1. amorphous SiO2 with 4.1 OH per nm², reaction [C2H3O2]* + Ru(EtCp)(NC4H4) → EtCp* + [C2H3O2]Ru(NC4H4) (Ru(EtCp)(NC4H4) = (ethylcyclopentadienyl)(pyrrolyl)ruthenium) at a full inhibitor layer of acetic acid (bound by AcOH + OH* → C2H3O2* + H2O; 3.4 per nm²), 1.45 nm² cell, gas at 10 Pa: transition-state theory on r2SCAN+rVV10 (remark: not checked against measurements; a higher saddle may lie on the way; from a constrained structure, not a true saddle; one patch of a glass that a learned potential made; the slab has a lower form; with estimated vibrations) log10(ν / s⁻¹) of the reaction out of the adsorbed state at 250 °C 11.8, log10 of the rate constant from the adsorbed state in s⁻¹ at 250 °C -14.0